Computed values

* BeN2W [P63mc, No. 186], (10-10) facet, different surface termination: r²SCAN surface energy 3.82 J m-2
* GaSe with 30% InSe, doped with 10^16.3 cm⁻³ Cd, grown at 510 °C with anion share 1: r2SCAN log10 p (cm^-3) 16.23, acceptor level E_A 0.105 eV, supersaturation of the dopant -0.0360 eV